Computed values

## free-standing α-Ga2O3(01-12) slab (corundum, R-3c) with 8 cation layers, reference cell for hkl: 5.0 × 5.0 × 13.4 Å, adsorbate loading per face: 3 H2O per 27 Å²
LDA on r2SCAN+rVV10 geometries results
remark: not checked against measurements
energy relative to the bulk β (C2/m) phase and free H2O at 0 K: -263.9 meV per cation
energy of the crystal that it was cut from relative to the bulk β (C2/m) phase: -6.1 meV per cation